According to hybrid DFT (HSE06), a (110)-oriented surface of Ca2BiVO6 (calcium bismuth vanadium oxide) (No. 36) (top layer O, then CaO, from the bulk band edges) has an ionization potential (IP) of 5.92 eV. At the PBE0 level, C on B's site next to C on N's site in h-BN (P63/mmc) shows a (0/1+) donor level above the valence band of 0.94 eV and a (1-/0) acceptor level above the valence band of 5.73 eV. At the r2SCAN+rVV10 with HSE06 band edges level, a F-for-Se substitution in layered monoclinic germanium diselenide (4e (0.23, 0.12, 0.9), under optimal growth conditions for forming this defect) shows a formation energy at the VBM for charge state +1 of 0.03 eV, a formation energy at the VBM for charge state 0 of 0.99 eV and a formation energy at the VBM for charge state -1 of 2.34 eV. According to DFT (r2SCAN), the (010) surface of Y2SiO4S (Pbcm) (ending in Y over 2 O, from the bulk band edges) has a CBM depth below vacuum of 1.48 eV. According to r2SCAN with HSE06 band edges, La on Ba's site in Ba3(PO4)2 (R-3m) (site 3a at 0 0 0) has a no-phonon line energy for hole trapping by the defect in charge state -3 of 5.63 eV, an E_rel (h⁺ capture at q = -3) of 1.22 eV, a mean phonon energy of the q → q + 1 hole-capture transition with q = -3 of 57 meV, a lower bound on the HR factor for hole capture at charge -3 of 21.6, a classical NMP hole-capture barrier (initial charge state -3) of 3.97 eV and an Eem (radiative h⁺ capture, initial charge -3) of 4.41 eV. According to hybrid DFT (HSE06), a complex of a La-for-Hf substitution and an Y-for-Hf substitution in ordered Hf0.5Zr0.5O2 (No. 7) (modeled as an ordered alloy) has a metastable (1-/0) acceptor level above the valence band of 1.40 eV, a metastable (1-/0) acceptor level below the conduction band of 4.18 eV, a metastable (2-/1-) double acceptor level above the valence band of 0.92 eV and a metastable (2-/1-) double acceptor level below the conduction band of 4.67 eV. According to r2SCAN+rVV10 with HSE06 band edges, F on Se's site in MgHgZn2Se4 (I-42m) (in the growth that favours it most) has a formation energy at the VBM for charge state +1 of 0.90 eV and a formation energy at the VBM for charge state -1 of 3.63 eV. According to DFT (r2SCAN), a (001)-oriented surface of Fe2MnGe (iron manganese germanide) (No. 123) (top layer 2 Fe, then MnGe and, on the other side, top layer MnGe, then 2 Fe) has an average surface energy of the two slab faces of 1.88 J m-2 and a mean direction-averaged surface stress (tensile positive) of 1.4 N/m.